{"formula": "SiH2(NEt2)2 adsorbed on Ru(0001), with a full layer of H in fcc hollows", "case": "not dissociated, surface concentration 0.63E14 cm-2", "xc": "rev-vdW-DF2", "remark": "not checked against measurements; at best metastable, as a reacted form is lower in r2SCAN+rVV10", "energy of adsorption, negative when adsorption is favorable [eV]": -0.68}
{"formula": "short-circuited V(001)/PbTiO3(001)/V(001) capacitor with a tetragonal P4mm film", "case": "16 cation planes thick, ending in TiO2 below and PbO above, bcc V strained to fit the film, abrupt single-domain model, polarized away from the top interface", "xc": "RPBE on r²SCAN+rVV10 geometries", "remark": "the same calculation in HSE06 missed its lab check; the electrode is strained by up to 7.9%; sensitive to the k-mesh; carriers spilled into the film in r2SCAN+rVV10, so barriers and fields reflect a pinned band edge, not the interface", "electron injection barrier at the electrode from which the polarization points away [eV]": 0.00, "n-type SBH (polarization into the interface) [eV]": -0.30, "hole SBH at the interface on the tail side of the polarization vector [eV]": 1.75, "hole barrier Φ_h at the interface with positive bound polarization charge [eV]": 2.05}
{"formula": "COOH(ads) → CO(ads) + OH(ads) on C49-TiSi2(021) (Si termination, a < c < b)", "xc": "harmonic transition-state theory on r²SCAN+rVV10//rev-vdW-DF2", "remark": "the same calculation in rev-vdW-DF2 missed its lab check on barriers", "log₁₀ of the forward rate constant k_f (s⁻¹) at 200 °C": 4.4, "log₁₀ of the forward rate constant k_f (s⁻¹) at 300 °C": 6.1, "log₁₀ of the forward rate constant k_f (s⁻¹) at 400 °C": 7.3, "log10 of the reverse reaction rate per site in s⁻¹ at unit coverages and 300 °C": -1.8}
{"formula": "Hf0.5Zr0.5O2 in the antipolar Pbca structure with a cation-site Ge doping level of 3.12%", "case": "unstressed, disorder represented by a single Zr16Hf15GeO64 quasirandom cell", "xc": "r²SCAN+rVV10", "mean Bader charge on Ge atoms [e]": 2.48, "mean Bader charge on Hf atoms [e]": 2.73, "mean Bader charge on Zr atoms [e]": 2.69, "mean Bader charge on O atoms [e]": -1.35}
{"formula": "OH-terminated amorphous Al2O3 (7.2 OH nm⁻²)", "case": "reaction [C6H13S]* + MoO2Cl2 → Cl* + [C6H13S]MoO2Cl at a full inhibitor layer of hexanethiol (bound by HexSH + OH* → C6H13S* + H2O; 4.5 per nm²), less one molecule per cell,, supercell area of 1.11 nm²", "xc": "HSE06-D3(BJ)//r²SCAN+rVV10", "remark": "not checked against measurements; from a constrained structure, not a true saddle; one patch of a glass that a learned potential made; the products lie above the transition state; the slab has a lower form; the top may be a constrained point on the way into the layer", "TS energy relative to separated reactants [eV]": 0.02}
{"formula": "amorphous In-Zn oxide (In:Zn = 1:1)", "case": "O atom (bonded to 4 In; 2.93 Å from the defect) at interstitial H (charge -1; as a hydroxyl; nearest metals In at 2.6 Å, In at 2.7 Å, In at 2.7 Å, Zn at 2.9 Å and Zn at 3.1 Å)", "xc": "HSE06 on r²SCAN geometries", "remark": "such values missed their lab check; a learned potential made the glass; metals trap two of the electrons, and in HSE06 such forms are almost never as stable as charge +1; includes a lasting rearrangement of the glass", "¹⁷O QCC (C_Q) [MHz]": -0.86}
{"formula": "oxygen-vacancy–hydrogen complex near the interface of an amorphous HfO2 film on amorphous In3GaZn2O8", "case": "5.1 Å into the a-HfO2 from interface 1", "xc": "r2SCAN meta-GGA", "remark": "one site in one model; the passivant doesn't stay bonded at the defect; this method missed its lab check", "relaxed O-H bond length, charge +3 [Å]": 0.974, "harmonic O-H stretch frequency at charge +3 [1/cm]": 3549, "anharmonic O–H stretching frequency, charge state +3 [1/cm]": 3308, "harmonic ω(O-D) at charge state +3 [1/cm]": 2583, "anharmonically corrected O-D stretch wavenumber for charge state +3 [1/cm]": 2456}
{"formula": "unimolecular decomposition of BH2(NCO)(g) to BH(NCO)(g) and H(g)", "xc": "ωB97M-V//ωB97X-D3(BJ)", "remark": "not checked against measurements", "BDE(0 K) [eV]": 4.39}